Simulation summary

With PBEsol + harmonic transition-state theory on rescaled r²SCAN geometries and vibrations, we obtain for diffusion of interstitial Cl in hexagonal AlNTi<sub>2</sub> [P6<sub>3</sub>/mmc] (in the fastest direction, within the (001) plane) (remark: not checked against measurements; one saddle of the network is mostly a move of host atoms, with an assumed prefactor; most of the impurity would be trapped at vacancies, so a measured diffusivity would be lower) a log₁₀ D (D in m²/s) at 100 °C of -24.0, a log₁₀ D (D in m²/s) at 400 °C of -16.0, a log₁₀ D (D in m²/s) at 800 °C of -12.3, an apparent activation energy of the diffusion coefficient at 400 °C of 1.32 eV and a log10 of the diffusion pre-exponential factor D<sub>0</sub> (m²/s) at 400 °C of -6.2.
Calculations on Ba-substituted m-phase Hf<sub>0.75</sub>Zr<sub>0.25</sub>O<sub>2</sub> (P21/c) with a Ba cation fraction of 6.25% and a compensating O-vacancy fraction of 3.12% (stress-free, one quasi-random Hf23Zr7Ba2O62 cell) with r²SCAN+rVV10 (remark: not checked against measurements) yield a short lattice constant of the pseudocubic cell of 5.083 Å, a pseudocubic lattice parameter b<sub>pc</sub>, with a<sub>pc</sub> ≤ b<sub>pc</sub> ≤ c<sub>pc</sub> of 5.257 Å and a largest of the three pseudocubic cell lengths of 5.275 Å.
Calculations on an O atom (bonded to 2 In and 1 Ga; to 3 In and 1 Ga without the defect; 3.78 Å from the defect) at an O vacancy with one H 4.3 Å away (charge -1; as H on metal; the missing O was bonded to 2 In and 1 Ga; the metals nearest to the vacant site are In at 1.8 Å, In at 2.0 Å, In at 2.2 Å, In at 2.3 Å and In at 3.8 Å) in a-In-Ga-O (cation ratio In:Ga = 2:1) with LAK on r²SCAN geometries (remark: such values missed their lab check; a learned potential made the glass; it may ionize in a larger cell; metals trap two of the electrons, and in HSE06 such forms are almost never as stable as charge +1) yield a ¹⁷O quadrupole coupling constant (C_Q) of 4.22 MHz.
With r²SCAN-D4//ωB97X-D3(BJ), we obtain for the gas-phase dissociative ionization e⁻ + Nb(O)HEt2 → Nb(O)Et2 + H⁺ + 2 e⁻ (remark: not checked against measurements) an E<sub>th</sub> (thermochemical, 0 K) of 16.57 eV.